Computed values

missing oxygen atom with 2 added fluorine atoms near the Si(001)/Si4O5N2 interface, depth in Si = 0.6 Å, relative to interface 2 by r²SCAN (remark: one site in one model; one charge is only metastable; the same calculation in HSE06 missed its lab check) -> defect level (+1/0) above E_V of silicon -0.59 eV
B at the Si site with added H near the SiO2/Si(001) interface, interface structure 2, depth in Si = 8.0 Å, relative to interface 1 by TASK (remark: one site in one model; one charge is only metastable; the same calculation in HSE06 missed its lab check) -> defect level (0/-1) above E_V of silicon 1.20 eV
interstitial H near the interfaces of Hf0.5Zr0.5O2 on an interfacial SiO2 layer on Si(001), interface 2, first SiO2/Hf0.5Zr0.5O2 contact, site 0.6 Å inside a-SiO2, coordinated by 1 O at q = +1, by 1 Hf at q = -1 by TASK (remark: one site in one model; one charge is only metastable; the H stays a proton, with its electrons on the stack's own atoms; its depth differs with its charge; the same calculation in HSE06 missed its lab check) -> defect level (0/-1) above E_V of silicon -1.12 eV
H interstitial near the HfO2–Si(001) interface, 0.7 Å into the amorphous HfO2 from interface 1, the upper (001) face of Si against HfO2, bonded to 1 O at charge +1, bonded to 1 Hf + 1 Si at charge -1 by HISS (remark: one site in one model; one charge is only metastable; its rebonding leaves an atom further out short of a bond; its depth differs with its charge; the same calculation in HSE06 missed its lab check) -> defect level (+1/0) above E_V of silicon 2.92 eV
O vacancy near the interface of ZrO2/SiO2 on the Si(001) substrate, a-ZrO2 region, 2.8 Å from interface 3 (second interface of SiO2 with ZrO2), 4-fold coordinated to Zr by HSE06 (remark: one site in one model; a metastable level; this method missed its lab check) -> defect level (+1/0) above E_V of silicon 0.38 eV, (+1/0) charge transition level below the CBM of Si 0.75 eV, E_t − E_v (+1/0), a-ZrO2 3.63 eV, E_C − E_t (+1/0, a-ZrO2) 1.44 eV, E_t − E_v (+1/0), a-SiO2 4.23 eV, E_C − E_t (+1/0, a-SiO2) 3.25 eV
O-vacancy defect near the interface between HfSiO4 and Si(001), d = 7.4 Å into a-HfSiO4 from the lower Si(001) interface (interface 2), site bonded to 1×Hf + 1×Si by HSE06 (remark: one site in one model; a metastable level; not converged with the cell's size; a lower structure may be missing; this method missed its lab check) -> defect level (+2/+1) above E_V of silicon 0.54 eV, (+2/+1) charge transition level below the CBM of Si 0.59 eV, E_t − E_v (+2/+1), a-HfSiO4 3.68 eV, E_C − E_t (+2/+1, a-HfSiO4) 2.22 eV
O interstitial near the Si2N2O–Si(001) interface, 0.3 Å from interface 2 into the Si, q = 0: bonded to 2 Si, q = -2: bonded to 2 Si by HISS (remark: one site in one model; a metastable level in HSE06; its rebonding leaves an atom further out short of a bond; the defect moves or rebonds away from this site; the same calculation in HSE06 missed its lab check) -> defect level (-1/-2) above E_V of silicon 0.75 eV
near-interface Si vacancy in Al2O3/Si(001), 0.4 Å into the Si from interface 2, the lower (001) face of Si against Al2O3, at a site bonded to 2 O + 2 Si by HISS (remark: one site in one model; one charge is only metastable; includes a wider rearrangement of the stack; the carrier is trapped on other atoms nearby; its rebonding leaves an atom further out short of a bond; not converged with the cell's size; the same calculation in HSE06 missed its lab check) -> defect level (+2/+1) above E_V of silicon -0.30 eV